Computed values

1. Pd segregating to the (21-31) twin boundary of hexagonal close-packed Ru, substitutional at the most compressed Ru site, one solute per 0.93 nm²: r2SCAN (remark: this method missed its lab check) solute segregation energy, referenced to a substitutional site in bulk Ru (negative values favour segregation) -0.11 eV